Computed values

Task: estimate the r²SCAN+rVV10 result for antipolar o-HfO2 (Pbca) with 6.25% of cation sites occupied by Y and 6.25% by V (stress-free, one quasi-random Hf28Y2V2O64 cell).
Answer: average effective coordination number of O 3.3 and mean bond length around O 2.113 Å

Q: What does r²SCAN with half a core hole give for an O atom (of a hydroxyl; neighbours In at 2.18 Å (which has 6 O), In at 2.23 Å (5 O), In at 2.32 Å (5 O); H at 0.998 Å; 1.0 Å from the defect) at interstitial H (charge +1; as a hydroxyl; nearest metals In at 2.6 Å, Ga at 2.7 Å, In at 2.7 Å, In at 2.9 Å and In at 3.0 Å) in In-Ga-Zn oxide (amorphous, 3:1:1 metal atomic ratio) (1 eV broadening, energy scale calibrated to ZnO's measured peak) (remark: not checked against measurements; a learned potential made the glass)?
A: The O K-edge absorption cross section at the 1st of 3 peaks is 0.85 Mb, the X-ray absorption cross-section σ at the 2nd of 3 O K-edge peaks is 0.67 Mb and the O K-edge XANES peak cross-section (peak 3 of 3) is 1.55 Mb.

Task: estimate the RPBE result for Ta diffusion along the Σ7 (21-30)[0001] symmetric tilt grain boundary in hcp Ru (remark: the same calculation in r2SCAN missed its lab check).
Answer: activation energy for diffusion along [4-510] (including any defect formation energy) 3.79 eV

Q: What does LAK on r²SCAN geometries give for an O atom (bonded to 1 In and 2 Zn; 3.20 Å from the defect) at an O vacancy (charge +2; the missing O was bonded to 1 In and 2 Zn; nearest metals Zn at 2.1 Å, Zn at 2.1 Å, In at 2.5 Å, In at 3.4 Å and Zn at 3.5 Å) in non-crystalline In-Zn oxide of metal composition In:Zn = 1:1 (remark: such values missed their lab check; a learned potential made the glass)?
A: The electric quadrupole coupling constant C_Q of the O-17 nucleus is -3.08 MHz.